We ran DFT-r2SCAN on CaIrIn2Al2 (Pmma, no. 51) and found that its Ir–Al nearest-neighbor distance is 2.39 angstrom, its Ir–In nearest-neighbor distance is 2.83 angstrom and its Ca–Ir nearest-neighbor distance is 3.17 angstrom.

When Ba2Sn2Ge (C2/m) is calculated with DFT-r2SCAN, the Sn–Ge nearest-neighbor distance is 2.77 angstrom and the Ba–Sn nearest-neighbor distance is 3.42 angstrom.

We ran DFT-r2SCAN on Ca2Cu4ZnGa3 (P-4m2) and found that its Cu–Ga nearest-neighbor distance is 2.42 angstrom, its Cu–Zn nearest-neighbor distance is 2.46 angstrom and its Ca–Ga nearest-neighbor distance is 3.21 angstrom.

When Cs3Rb2TlBr6 (C2/m) is calculated with r2SCAN+rVV10, the Tl–Br nearest-neighbor distance is 3.37 angstrom, the Rb–Br nearest-neighbor distance is 3.41 angstrom and the Cs–Br nearest-neighbor distance is 3.56 angstrom.

When CaLaPd2Pt6B2 (P6/mmm) is calculated with DFT-r2SCAN, the Pt–B nearest-neighbor distance is 2.18 angstrom, the Pd–Pt nearest-neighbor distance is 2.78 angstrom, the Ca–Pt nearest-neighbor distance is 3.12 angstrom and the La–Pd nearest-neighbor distance is 3.15 angstrom.

When RaCd2Sb2 (P-3m1, no. 164) is calculated with r2SCAN+rVV10, the Cd–Sb nearest-neighbor distance is 2.90 angstrom and the Ra–Sb nearest-neighbor distance is 3.58 angstrom.

When Ra3SiO5 (I4/mcm, no. 140) is calculated with DFT-r2SCAN, the Si–O nearest-neighbor distance is 1.64 angstrom and the Ra–O nearest-neighbor distance is 2.76 angstrom.

When NbMoBr6Cl4 (P1, no. 1) is calculated with r2SCAN+U+rVV10, the Mo–Cl nearest-neighbor distance is 2.27 angstrom, the Nb–Cl nearest-neighbor distance is 2.31 angstrom, the Nb–Br nearest-neighbor distance is 2.41 angstrom and the Mo–Br nearest-neighbor distance is 2.43 angstrom.

When ScTi2Ir3 (P4/mmm, no. 123) is calculated with DFT-r2SCAN, the Ti–Ir nearest-neighbor distance is 2.62 angstrom and the Sc–Ir nearest-neighbor distance is 2.88 angstrom.

We ran DFT-r2SCAN on LaHfRh2 (Cmcm, no. 63) and found that its Hf–Rh nearest-neighbor distance is 2.69 angstrom and its La–Rh nearest-neighbor distance is 2.93 angstrom.

When Hf3TiFe4 (P4/mmm, no. 123) is calculated with DFT-r2SCAN, the Ti–Fe nearest-neighbor distance is 2.62 angstrom and the Hf–Fe nearest-neighbor distance is 2.69 angstrom.

When C18H4N2O4 (P21/c) is calculated with r2SCAN+rVV10, the C–H nearest-neighbor distance is 1.08 angstrom, the C–N nearest-neighbor distance is 1.16 angstrom, the C–O nearest-neighbor distance is 1.21 angstrom and the nearest-neighbour spacing d(C–C) is 1.39 angstrom.

When InSn2Te3 (P-3m1) is calculated with r2SCAN+rVV10, the In–Te nearest-neighbor distance is 3.13 angstrom and the Sn–Te nearest-neighbor distance is 3.13 angstrom.

We ran DFT-r2SCAN on Al5P3S3 (Pmm2) and found that its Al–S nearest-neighbor distance is 2.18 angstrom and its Al–P nearest-neighbor distance is 2.35 angstrom.

We ran DFT-r2SCAN on LaCrAsO (P4/nmm, no. 129) and found that its La–O nearest-neighbor distance is 2.38 angstrom and its Cr–As nearest-neighbor distance is 2.53 angstrom.

We ran r2SCAN+rVV10 on PbCdGe2Cl8 (P-1) and found that its Ge–Cl nearest-neighbor distance is 2.35 angstrom, its Cd–Cl nearest-neighbor distance is 2.56 angstrom and its Pb–Cl nearest-neighbor distance is 2.87 angstrom.